Computed values

## InAl3P3Sb [Pm]
DFT-HSE06 results
me*: 0.31 m_e

## CrNaK2H6 [Fm-3m]
DFT-r2SCAN results
me*: 0.73 m_e

## CrSr2BaF8 [P-1]
HISS results
me*: 0.62 m_e

## ordered Sr2Mg0.5Zn0.5As2 [Cm]
DFT-PBEsol results
me*: 0.12 m_e

## SiBiTe3 [P-31m], 2D form, thickness 1 layer
r²SCAN+rVV10 results
me*: 0.14 m_e

## GaB3N3P [P3m1]
rev-vdW-DF2 results
remark: doubtful
me*: 0.49 m_e

## TiCsO6I [P312]
DFT-r2SCAN results
me*: 0.87 m_e

## BiY3O4Se2 [Amm2]
DFT-PBEsol results
remark: doubtful
me*: 0.93 m_e